Relaxed structures from a DFT study of SiH2Cl2 adsorbed on diamond(111), with one H on each top C atom

They can include metastable forms and reference structures, such as a clean host or a free molecule. Learned potentials proposed many of the starting structures, and made any amorphous part.

A slab (C96Cl2H34Si), relaxed in r2SCAN+rVV10 with the first 48 atoms held:
133
Lattice="10.0616 0 0 -5.0308 8.7136 0 0 0 28" pbc="T T F"
H 1.258 0.726 5
H 3.773 0.726 5
H 6.288 0.726 5
H 8.804 0.726 5
H 0 2.905 5
H 2.515 2.905 5
H 5.031 2.905 5
H 7.546 2.905 5
H -1.258 5.083 5
H 1.258 5.083 5
H 3.773 5.083 5
H 6.288 5.083 5
H -2.515 7.261 5
H 0 7.261 5
H 2.515 7.261 5
H 5.031 7.261 5
C 1.258 0.726 6.101
C 3.773 0.726 6.101
C 6.288 0.726 6.101
C 8.804 0.726 6.101
C 0 2.905 6.101
C 2.515 2.905 6.101
C 5.031 2.905 6.101
C 7.546 2.905 6.101
C -1.258 5.083 6.101
C 1.258 5.083 6.101
C 3.773 5.083 6.101
C 6.288 5.083 6.101
C -2.515 7.261 6.101
C 0 7.261 6.101
C 2.515 7.261 6.101
C 5.031 7.261 6.101
C 0 0 6.615
C 2.515 0 6.615
C 5.031 0 6.615
C 7.546 0 6.615
C -1.258 2.178 6.615
C 1.258 2.178 6.615
C 3.773 2.178 6.615
C 6.288 2.178 6.615
C -2.515 4.357 6.615
C 0 4.357 6.615
C 2.515 4.357 6.615
C 5.031 4.357 6.615
C -3.773 6.535 6.615
C -1.258 6.535 6.615
C 1.258 6.535 6.615
C 3.773 6.535 6.615
C 0 0 8.155
C 2.515 0 8.155
C 5.031 0 8.155
C 7.546 0 8.155
C -1.258 2.178 8.155
C 1.258 2.178 8.155
C 3.773 2.178 8.155
C 6.288 2.178 8.155
C -2.515 4.357 8.156
C 0 4.357 8.155
C 2.515 4.357 8.155
C 5.031 4.357 8.155
C -3.773 6.535 8.155
C -1.258 6.535 8.155
C 1.258 6.535 8.155
C 3.773 6.535 8.155
C 0 1.452 8.667
C 2.515 1.452 8.667
C 5.031 1.452 8.668
C 7.546 1.452 8.668
C -1.258 3.631 8.668
C 1.258 3.631 8.667
C 3.773 3.631 8.667
C 6.288 3.631 8.668
C -2.516 5.809 8.668
C 0 5.809 8.668
C 2.515 5.809 8.668
C 5.031 5.809 8.668
C -3.773 7.987 8.667
C -1.258 7.987 8.667
C 1.258 7.987 8.668
C 3.773 7.987 8.668
C 0 1.452 10.215
C 2.515 1.452 10.214
C 5.031 1.452 10.215
C 7.546 1.452 10.215
C -1.258 3.63 10.216
C 1.258 3.631 10.214
C 3.773 3.631 10.214
C 6.288 3.631 10.215
C -2.516 5.809 10.216
C 0 5.809 10.216
C 2.515 5.809 10.215
C 5.03 5.809 10.215
C -3.773 7.987 10.215
C -1.258 7.987 10.215
C 1.258 7.987 10.215
C 3.773 7.987 10.216
C 1.257 0.726 10.7
C 3.773 0.726 10.701
C 6.288 0.726 10.702
C 8.804 0.726 10.702
C 0 2.904 10.702
C 2.515 2.904 10.7
C 5.03 2.905 10.702
C 7.546 2.904 10.703
C -1.258 5.083 10.703
C 1.258 5.083 10.703
C 3.773 5.083 10.702
C 6.288 5.083 10.703
C -2.515 7.261 10.702
C 0 7.261 10.703
C 2.515 7.261 10.702
C 5.031 7.261 10.702
H 1.256 0.726 11.805
H 3.774 0.724 11.805
H 6.288 0.726 11.806
H 8.803 0.726 11.807
H 0.002 2.905 11.807
H 2.514 2.906 11.803
H 5.03 2.906 11.806
H 7.544 2.904 11.807
H -1.257 5.083 11.807
H 1.258 5.081 11.807
H 3.773 5.081 11.806
H 6.287 5.082 11.807
H -2.515 7.263 11.807
H 0 7.263 11.807
H 2.515 7.261 11.807
H 5.031 7.261 11.807
H 2.295 1.142 13.982
Cl 5.084 1.478 14.584
Cl 2.785 3.913 14.573
Si 3.119 1.927 14.917
H 2.811 1.644 16.329

A slab (C96Cl2H34Si), relaxed in r2SCAN+rVV10 with the first 48 atoms held:
133
Lattice="10.0616 0 0 -5.0308 8.7136 0 0 0 28" pbc="T T F"
H 1.258 0.726 5
H 3.773 0.726 5
H 6.288 0.726 5
H 8.804 0.726 5
H 0 2.905 5
H 2.515 2.905 5
H 5.031 2.905 5
H 7.546 2.905 5
H -1.258 5.083 5
H 1.258 5.083 5
H 3.773 5.083 5
H 6.288 5.083 5
H -2.515 7.261 5
H 0 7.261 5
H 2.515 7.261 5
H 5.031 7.261 5
C 1.258 0.726 6.101
C 3.773 0.726 6.101
C 6.288 0.726 6.101
C 8.804 0.726 6.101
C 0 2.905 6.101
C 2.515 2.905 6.101
C 5.031 2.905 6.101
C 7.546 2.905 6.101
C -1.258 5.083 6.101
C 1.258 5.083 6.101
C 3.773 5.083 6.101
C 6.288 5.083 6.101
C -2.515 7.261 6.101
C 0 7.261 6.101
C 2.515 7.261 6.101
C 5.031 7.261 6.101
C 0 0 6.615
C 2.515 0 6.615
C 5.031 0 6.615
C 7.546 0 6.615
C -1.258 2.178 6.615
C 1.258 2.178 6.615
C 3.773 2.178 6.615
C 6.288 2.178 6.615
C -2.515 4.357 6.615
C 0 4.357 6.615
C 2.515 4.357 6.615
C 5.031 4.357 6.615
C -3.773 6.535 6.615
C -1.258 6.535 6.615
C 1.258 6.535 6.615
C 3.773 6.535 6.615
C 0 0 8.155
C 2.515 0 8.155
C 5.031 0 8.155
C 7.546 0 8.155
C -1.258 2.178 8.155
C 1.258 2.178 8.155
C 3.773 2.178 8.156
C 6.288 2.178 8.156
C -2.516 4.357 8.155
C 0 4.357 8.155
C 2.515 4.357 8.155
C 5.031 4.357 8.156
C -3.773 6.535 8.155
C -1.258 6.535 8.155
C 1.258 6.535 8.155
C 3.773 6.535 8.155
C 0 1.452 8.668
C 2.515 1.452 8.668
C 5.031 1.452 8.668
C 7.546 1.452 8.668
C -1.258 3.631 8.668
C 1.258 3.631 8.668
C 3.773 3.631 8.668
C 6.288 3.631 8.668
C -2.516 5.809 8.667
C 0 5.809 8.667
C 2.515 5.809 8.668
C 5.031 5.809 8.668
C -3.773 7.987 8.667
C -1.258 7.988 8.667
C 1.258 7.987 8.668
C 3.773 7.987 8.668
C 0 1.452 10.215
C 2.515 1.452 10.216
C 5.031 1.452 10.216
C 7.546 1.452 10.216
C -1.258 3.631 10.215
C 1.257 3.631 10.215
C 3.773 3.631 10.216
C 6.288 3.631 10.216
C -2.516 5.809 10.215
C 0 5.809 10.214
C 2.515 5.809 10.214
C 5.031 5.809 10.216
C -3.773 7.988 10.215
C -1.258 7.987 10.214
C 1.258 7.987 10.215
C 3.773 7.987 10.215
C 1.258 0.726 10.702
C 3.773 0.726 10.702
C 6.288 0.726 10.703
C 8.804 0.726 10.702
C 0 2.905 10.702
C 2.515 2.905 10.703
C 5.031 2.904 10.703
C 7.546 2.905 10.703
C -1.258 5.083 10.701
C 1.258 5.083 10.702
C 3.773 5.083 10.703
C 6.288 5.083 10.702
C -2.516 7.261 10.7
C 0 7.261 10.7
C 2.515 7.261 10.702
C 5.03 7.261 10.702
H 1.257 0.726 11.807
H 3.774 0.725 11.807
H 6.288 0.725 11.807
H 8.803 0.726 11.807
H -0.001 2.905 11.806
H 2.514 2.906 11.807
H 5.031 2.904 11.807
H 7.548 2.905 11.807
H -1.258 5.081 11.805
H 1.259 5.084 11.806
H 3.771 5.084 11.807
H 6.289 5.083 11.807
H -2.517 7.262 11.805
H 0.001 7.263 11.804
H 2.515 7.26 11.805
H 5.03 7.262 11.807
H -1.5 6.731 13.97
Cl 0.035 4.379 14.583
Cl 1.195 7.521 14.582
Si -0.438 6.339 14.912
H -0.839 6.489 16.322

A slab (C96Cl2H34Si), relaxed in r2SCAN+rVV10 with the first 48 atoms held:
133
Lattice="10.0616 0 0 -5.0308 8.7136 0 0 0 28" pbc="T T F"
H 1.258 0.726 5
H 3.773 0.726 5
H 6.288 0.726 5
H 8.804 0.726 5
H 0 2.905 5
H 2.515 2.905 5
H 5.031 2.905 5
H 7.546 2.905 5
H -1.258 5.083 5
H 1.258 5.083 5
H 3.773 5.083 5
H 6.288 5.083 5
H -2.515 7.261 5
H 0 7.261 5
H 2.515 7.261 5
H 5.031 7.261 5
C 1.258 0.726 6.101
C 3.773 0.726 6.101
C 6.288 0.726 6.101
C 8.804 0.726 6.101
C 0 2.905 6.101
C 2.515 2.905 6.101
C 5.031 2.905 6.101
C 7.546 2.905 6.101
C -1.258 5.083 6.101
C 1.258 5.083 6.101
C 3.773 5.083 6.101
C 6.288 5.083 6.101
C -2.515 7.261 6.101
C 0 7.261 6.101
C 2.515 7.261 6.101
C 5.031 7.261 6.101
C 0 0 6.615
C 2.515 0 6.615
C 5.031 0 6.615
C 7.546 0 6.615
C -1.258 2.178 6.615
C 1.258 2.178 6.615
C 3.773 2.178 6.615
C 6.288 2.178 6.615
C -2.515 4.357 6.615
C 0 4.357 6.615
C 2.515 4.357 6.615
C 5.031 4.357 6.615
C -3.773 6.535 6.615
C -1.258 6.535 6.615
C 1.258 6.535 6.615
C 3.773 6.535 6.615
C 0 0 8.155
C 2.515 0 8.155
C 5.031 0 8.155
C 7.546 0 8.155
C -1.258 2.178 8.155
C 1.257 2.178 8.155
C 3.773 2.178 8.155
C 6.288 2.178 8.155
C -2.515 4.357 8.155
C 0 4.357 8.155
C 2.515 4.357 8.155
C 5.031 4.357 8.155
C -3.773 6.535 8.156
C -1.258 6.535 8.156
C 1.258 6.535 8.155
C 3.773 6.535 8.155
C 0 1.452 8.668
C 2.515 1.452 8.667
C 5.031 1.452 8.668
C 7.546 1.452 8.668
C -1.258 3.631 8.668
C 1.257 3.631 8.667
C 3.773 3.631 8.667
C 6.288 3.631 8.668
C -2.516 5.809 8.668
C 0 5.809 8.668
C 2.515 5.809 8.668
C 5.031 5.809 8.668
C -3.773 7.987 8.668
C -1.258 7.987 8.668
C 1.258 7.987 8.668
C 3.773 7.987 8.668
C -0.001 1.452 10.214
C 2.515 1.452 10.215
C 5.031 1.452 10.215
C 7.546 1.452 10.215
C -1.258 3.631 10.215
C 1.257 3.631 10.214
C 3.773 3.631 10.215
C 6.289 3.631 10.216
C -2.516 5.809 10.216
C 0 5.809 10.215
C 2.515 5.809 10.215
C 5.031 5.809 10.216
C -3.773 7.987 10.215
C -1.258 7.987 10.215
C 1.258 7.987 10.216
C 3.773 7.987 10.215
C 1.257 0.726 10.701
C 3.773 0.726 10.702
C 6.289 0.726 10.703
C 8.803 0.726 10.702
C 0 2.904 10.701
C 2.515 2.905 10.7
C 5.031 2.904 10.702
C 7.546 2.904 10.703
C -1.258 5.083 10.703
C 1.258 5.083 10.702
C 3.773 5.083 10.702
C 6.288 5.083 10.703
C -2.516 7.261 10.703
C 0 7.261 10.703
C 2.515 7.261 10.703
C 5.03 7.262 10.703
H 1.255 0.723 11.806
H 3.773 0.726 11.807
H 6.289 0.727 11.807
H 8.803 0.726 11.804
H -0.005 2.905 11.805
H 2.518 2.906 11.804
H 5.03 2.904 11.807
H 7.548 2.903 11.807
H -1.257 5.082 11.807
H 1.257 5.084 11.806
H 3.772 5.083 11.807
H 6.288 5.083 11.807
H -2.516 7.262 11.807
H 0 7.261 11.807
H 2.516 7.262 11.807
H 5.03 7.264 11.807
H 1.255 3.671 14.035
H 2.491 1.551 14.069
Cl -0.33 1.335 14.572
Si 1.432 2.364 14.694
Cl 1.918 2.68 16.648

A slab (C96Cl2H34Si), relaxed in r2SCAN+rVV10 with the first 48 atoms held:
133
Lattice="10.0616 0 0 -5.0308 8.7136 0 0 0 28" pbc="T T F"
H 1.258 0.726 5
H 3.773 0.726 5
H 6.288 0.726 5
H 8.804 0.726 5
H 0 2.905 5
H 2.515 2.905 5
H 5.031 2.905 5
H 7.546 2.905 5
H -1.258 5.083 5
H 1.258 5.083 5
H 3.773 5.083 5
H 6.288 5.083 5
H -2.515 7.261 5
H 0 7.261 5
H 2.515 7.261 5
H 5.031 7.261 5
C 1.258 0.726 6.101
C 3.773 0.726 6.101
C 6.288 0.726 6.101
C 8.804 0.726 6.101
C 0 2.905 6.101
C 2.515 2.905 6.101
C 5.031 2.905 6.101
C 7.546 2.905 6.101
C -1.258 5.083 6.101
C 1.258 5.083 6.101
C 3.773 5.083 6.101
C 6.288 5.083 6.101
C -2.515 7.261 6.101
C 0 7.261 6.101
C 2.515 7.261 6.101
C 5.031 7.261 6.101
C 0 0 6.615
C 2.515 0 6.615
C 5.031 0 6.615
C 7.546 0 6.615
C -1.258 2.178 6.615
C 1.258 2.178 6.615
C 3.773 2.178 6.615
C 6.288 2.178 6.615
C -2.515 4.357 6.615
C 0 4.357 6.615
C 2.515 4.357 6.615
C 5.031 4.357 6.615
C -3.773 6.535 6.615
C -1.258 6.535 6.615
C 1.258 6.535 6.615
C 3.773 6.535 6.615
C 0 0 8.156
C 2.515 0 8.155
C 5.031 0 8.155
C 7.546 0 8.156
C -1.258 2.178 8.156
C 1.258 2.178 8.155
C 3.773 2.178 8.155
C 6.288 2.178 8.155
C -2.515 4.357 8.155
C 0 4.357 8.156
C 2.515 4.357 8.155
C 5.031 4.357 8.155
C -3.773 6.535 8.155
C -1.258 6.535 8.155
C 1.258 6.535 8.156
C 3.773 6.535 8.155
C 0 1.452 8.668
C 2.515 1.452 8.668
C 5.031 1.452 8.668
C 7.546 1.452 8.668
C -1.258 3.631 8.668
C 1.258 3.631 8.668
C 3.773 3.631 8.667
C 6.288 3.631 8.667
C -2.515 5.809 8.668
C 0 5.809 8.668
C 2.515 5.809 8.668
C 5.031 5.809 8.667
C -3.773 7.987 8.668
C -1.258 7.987 8.668
C 1.258 7.987 8.668
C 3.773 7.988 8.668
C 0 1.452 10.216
C 2.515 1.452 10.215
C 5.03 1.452 10.215
C 7.546 1.452 10.216
C -1.258 3.631 10.216
C 1.257 3.631 10.216
C 3.773 3.631 10.215
C 6.289 3.631 10.215
C -2.515 5.809 10.215
C 0 5.809 10.216
C 2.515 5.809 10.215
C 5.031 5.809 10.214
C -3.773 7.988 10.216
C -1.258 7.988 10.215
C 1.257 7.988 10.216
C 3.773 7.988 10.216
C 1.258 0.726 10.703
C 3.773 0.726 10.703
C 6.288 0.726 10.703
C 8.804 0.726 10.703
C 0 2.905 10.703
C 2.515 2.904 10.702
C 5.03 2.905 10.699
C 7.546 2.905 10.703
C -1.258 5.083 10.703
C 1.258 5.083 10.703
C 3.773 5.083 10.7
C 6.288 5.083 10.701
C -2.515 7.261 10.703
C 0 7.262 10.703
C 2.515 7.261 10.703
C 5.031 7.261 10.703
H 1.259 0.727 11.807
H 3.772 0.726 11.805
H 6.287 0.727 11.807
H 8.803 0.726 11.807
H 0 2.904 11.807
H 2.515 2.902 11.806
H 5.032 2.901 11.804
H 7.545 2.904 11.808
H -1.259 5.083 11.807
H 1.258 5.083 11.807
H 3.773 5.086 11.805
H 6.289 5.084 11.805
H -2.515 7.262 11.807
H -0.001 7.263 11.807
H 2.515 7.262 11.807
H 5.031 7.261 11.807
H 3.413 3.973 13.993
H 5.865 4.016 14.047
Cl 4.67 1.463 14.603
Si 4.633 3.506 14.674
Cl 4.579 4.135 16.611
